1. AuBe5-type ZrNi5 in F-43m, Hf substituting for Zr, 1 in 4: GGA-PBE lattice constant a 6.699 Å, mean distance from the doped site to its 16 nearest neighbours 2.801 Å, change in volume per atom -0.308 %
2. monoclinic Ga<sub>4</sub>P<sub>3</sub>N in Cm, point defect C<sub>P</sub> (site 2 of 3), 16.7% C doping: GGA-PBE lattice constant a 13.45 Å, lattice constant b 3.609 Å, lattice constant c 6.340 Å, mean distance from the doped site to its 4 nearest neighbours 2.030 Å, change in volume per atom -6.643 %
3. rhombohedral Mg<sub>4</sub>AlSb in R-3m, point defect Li<sub>Mg</sub> (10-fold site), sublattice concentration 1/16: GGA-PBEsol lattice constant a 4.674 Å, lattice constant c 23.65 Å, mean distance from the doped site to its 10 nearest neighbours 3.073 Å, change in volume per atom -0.541 %
4. orthorhombic ordered SnS<sub>1.5</sub>Te<sub>0.5</sub> in Ima2, point defect Cl<sub>S</sub> (site 2 of 2), 16.7% Cl doping: GGA-PBE lattice constant a 7.873 Å, lattice constant b 10.88 Å, lattice constant c 7.667 Å, mean distance from the doped site to its 3 nearest neighbours 2.845 Å, change in volume per atom 2.266 %